* the reaction cyclo[C(C(C)(CH2))CHCHC(CO)CHCH]* → cyclo[C(CC)CHCHC(CO)CHCH]* + CH2* on Ru(10-11): harmonic transition-state theory on optB88-vdW//rev-vdW-DF2 (remark: the same calculation in rev-vdW-DF2 missed its lab check on barriers) log10 of the forward rate constant in s⁻¹ (200 °C) 3.1, log10 of the forward rate constant in s⁻¹ (300 °C) 4.9, log10 of the forward rate constant in s⁻¹ (400 °C) 6.2, log10 of the backward rate constant in s⁻¹ (300 °C, per site at unit coverages) 5.3
* BHCl(ads) → BCl(ads) + H(ads) on the Mo(110) surface: harmonic transition-state theory on optB88-vdW//rev-vdW-DF2 (remark: the same calculation in rev-vdW-DF2 missed its lab check on barriers) log10 of the forward rate constant in s⁻¹ (200 °C) 11.0, log10 of the forward rate constant in s⁻¹ (300 °C) 11.3, log10 of the forward rate constant in s⁻¹ (400 °C) 11.6, log10 of the backward rate constant in s⁻¹ (300 °C, per site at unit coverages) 9.7
* the reaction CHCHCCCHC* → CHCHC* + CCHC* on Ir(211): harmonic transition-state theory on optB88-vdW//rev-vdW-DF2 (remark: the same calculation in rev-vdW-DF2 missed its lab check on barriers) log10 of the forward rate constant in s⁻¹ (200 °C) -1.0, log10 of the forward rate constant in s⁻¹ (300 °C) 1.5, log10 of the forward rate constant in s⁻¹ (400 °C) 3.2, log10 of the backward rate constant in s⁻¹ (300 °C, per site at unit coverages) -1.9
* reaction CH₂CHCCHCHCHC* + O* → CHCHCCHCHCHC* + OH* on the Rh(111) surface: harmonic transition-state theory on optB88-vdW//rev-vdW-DF2 (remark: the same calculation in rev-vdW-DF2 missed its lab check on barriers) log10 of the forward rate constant in s⁻¹ (200 °C, per site at unit coverages) -0.6, log10 of the forward rate constant in s⁻¹ (300 °C, per site at unit coverages) 1.8, log10 of the forward rate constant in s⁻¹ (400 °C, per site at unit coverages) 3.5, log10 of the backward rate constant in s⁻¹ (300 °C, per site at unit coverages) 3.2
* decomposition of MoCl₅* to MoCl₄* + Cl* over silicon-terminated tetragonal MoSi₂(112) with preadsorbed hydrogen (7.3 atoms/nm²), 1.24 nm² surface supercell: harmonic transition-state theory on rev-vdW-DF2 (remark: this method missed its lab check on clean surfaces' barriers; the layer rearranges into a higher form than its reference, and a lower one may exist; it may split as it lands; the surface itself rearranges; may be too fast, as any rise to the separated fragments isn't counted) log10 of the forward rate constant in s⁻¹ (200 °C) 7.1, log10 of the forward rate constant in s⁻¹ (300 °C) 8.0, log10 of the forward rate constant in s⁻¹ (400 °C) 8.6
* reaction Ti(N(CH3)2)(NH2)(Cp)* → Ti(NH2)(Cp)* + N(CH3)2* on N/Ti-terminated TiN(100): harmonic transition-state theory on RPBE//rev-vdW-DF2 log10 of the forward rate constant in s⁻¹ (200 °C) -1.4, log10 of the forward rate constant in s⁻¹ (300 °C) 1.1, log10 of the forward rate constant in s⁻¹ (400 °C) 2.9, log10 of the backward rate constant in s⁻¹ (300 °C, per site at unit coverages) 4.3
* SiCl₂I₂(ads) → SiClI₂(ads) + Cl(ads) on C54-TiSi₂(131) (Si/Ti termination, a < b < c): harmonic transition-state theory on optB88-vdW//rev-vdW-DF2 (remark: the same calculation in rev-vdW-DF2 missed its lab check on barriers; an adsorbate has partly split; it probably has a faster way to split) log10 of the forward rate constant in s⁻¹ (200 °C) 12.6, log10 of the forward rate constant in s⁻¹ (300 °C) 12.6, log10 of the forward rate constant in s⁻¹ (400 °C) 12.6
* the reaction Ta(N(CH3)2)3(NH2)* → Ta(N(CH3)2)3(NH)* + H* on N-terminated ε-TaN(10-11): harmonic transition-state theory on r²SCAN+rVV10//rev-vdW-DF2 (remark: the same calculation in rev-vdW-DF2 missed its lab check on barriers) log10 of the forward rate constant in s⁻¹ (200 °C) 5.6, log10 of the forward rate constant in s⁻¹ (300 °C) 7.0, log10 of the forward rate constant in s⁻¹ (400 °C) 7.9, log10 of the backward rate constant in s⁻¹ (300 °C, per site at unit coverages) -6.7
* elementary step AlHBr₂* → AlBr₂* + H* at the Al/Sc-terminated (111) surface of Al₃Sc: harmonic transition-state theory on rev-vdW-DF2 (remark: this method missed its lab check on barriers) log10 of the forward rate constant in s⁻¹ (200 °C) 10.7, log10 of the forward rate constant in s⁻¹ (300 °C) 11.0, log10 of the forward rate constant in s⁻¹ (400 °C) 11.2, log10 of the backward rate constant in s⁻¹ (300 °C, per site at unit coverages) 9.1, log10 of the reaction probability per collision from the gas (300 °C) 0.0